Computed values

Formula	Symmetry	Case	Theory	Result
Zr2Fe3Ni	P63/mmc	-	DFT (r2SCAN)	calculated density 7.77 g/cc; energy relative to competing phases 61 meV atom⁻¹; cohesion energy 5.20 eV/atom; density of states at the Fermi level 0.61 per eV per atom
ScCu2Al	Fm-3m	-	DFT (r2SCAN)	calculated density 5.66 g/cc; energy relative to competing phases -17 meV atom⁻¹; cohesion energy 4.29 eV/atom; density of states at the Fermi level 0.37 per eV per atom
scandium nickel boride (ScNiB3)	P-6m2	-	DFT (r2SCAN)	calculated density 4.85 g/cc; energy relative to competing phases 143 meV atom⁻¹; cohesion energy 5.96 eV/atom; density of states at the Fermi level 0.35 per eV per atom
Hf2CSb2	P-3m1	-	DFT (r2SCAN)	calculated density 9.50 g/cc; energy relative to competing phases 50 meV atom⁻¹; cohesion energy 5.75 eV/atom; density of states at the Fermi level 0.26 per eV per atom
Ca10(O2)(PO4)6	P1	-	DFT (r2SCAN)	calculated density 3.15 g/cc; energy relative to competing phases 15 meV atom⁻¹; cohesion energy 5.81 eV/atom
gallium bismuth arsenide (Ga26BiAs27)	F-43m	-	r2SCANh	calculated density 5.39 g/cc; energy relative to competing phases 36 meV atom⁻¹
ErY16Ni15O55F	R3m	-	r2SCAN+U	calculated density 5.82 g/cc; energy relative to competing phases 96 meV atom⁻¹
NaCa5Cr4Si5O20(AsO4)	I-4c2	-	r2SCAN+U	calculated density 3.93 g/cc; energy relative to competing phases 1 meV atom⁻¹
copper germanide (Cu13Ge2)	P-1	-	DFT (r2SCAN)	calculated density 8.99 g/cc; energy relative to competing phases 23 meV atom⁻¹; cohesion energy 3.87 eV/atom; density of states at the Fermi level 0.26 per eV per atom
BaSr2RhPd2B3N3	P-4m2	-	DFT (r2SCAN)	calculated density 6.43 g/cc; energy relative to competing phases 67 meV atom⁻¹; cohesion energy 5.28 eV/atom; density of states at the Fermi level 0.12 per eV per atom
CaAgMo2O8	P1	no spin	r2SCAN+U	calculated density 4.79 g/cc
sodium tantalum tin carbide (NaTa7Sn2C6)	P-6m2	-	DFT (r2SCAN)	calculated density 12.02 g/cc; energy relative to competing phases 74 meV atom⁻¹; cohesion energy 7.35 eV/atom; density of states at the Fermi level 0.33 per eV per atom